Computed values

compound & symmetry & theory & incompressibility [GPa] \\
\hline
Mo$_{2}$P$_{4}$TaW & Cm, #8 & SevenNet-0 (machine-learned potential) & 216 \\